First-principles data

With r²SCAN+D3(BJ), we obtain for rhombohedral MgInAlO4 (space group R3m, #160) a calculated minimum direct band gap of 3.585 eV.

With DFT-PBE, we obtain for hexagonal Hf6GaSn (space group P-6m2, #187) a calculated energy gap of 0.00 eV.

Calculations on Nb7Co6 (space group R-3m) (+3% biaxial strain in the (0001) plane) with DFT-PBE yield a (0001) out-of-plane strain of -2.264 %.

Calculations on monoclinic HfWO4 (space group Pc, #7) (at 7.5 GPa) with DFT-PBEsol yield a V/N of 10.5 Å³/atom.

With vdW-DF-cx, we obtain for orthorhombic In2AlGaAs3Sb (space group Amm2, #38) (Amm2-type order, 100% pairs of dissimilar atoms) a calculated energy gap of 0.17 eV.

Calculations on tetragonal Ag4SbAs (space group P4mm, #99) with optB88-vdW yield a DOS near EF (about ±0.2 eV) of 0.440 states/eV per atom.

Calculations on Fe9PtPd2 (space group P4/mmm) with DFT-PBEsol yield a lattice parameter a of 3.682 Å, a lattice parameter c of 11.05 Å, a density of 10.09 g/cm³ and a mean nearest-neighbour (NN) spacing of 2.599 Å.

With revPBE, we obtain for tetragonal YBaCuFeO5 (space group P4mm, #99) (+3% uniaxial deformation along [001], cell otherwise fixed) a net magnetization of 0.49 Bohr magnetons per atom.

Calculations on hexagonal VSe (space group P63/mmc, #194) (in the VP lattice) with DFT-r2SCAN (remark: doubtful) yield an average vF of 3.953 10⁵ m/s.

With DFT-PBE, we obtain for tetragonal Mg2HgSeTe2 (space group I-4m2, #119) a min. optical phonon freq. at Γ (imag. as negative) of 33.99 1/cm.

Calculations on rhombohedral ZrRuN2 (space group R-3m, #166) (+3% axial strain in the [11-20] direction) with LDA (VWN) yield a calculated energy gap of 0.33 eV.

With DFT-PBE, we obtain for hexagonal La2BiAlO6 (space group P-6m2, #187) a hole effective mass (harmonic mean over directions) of 1.143 mₑ.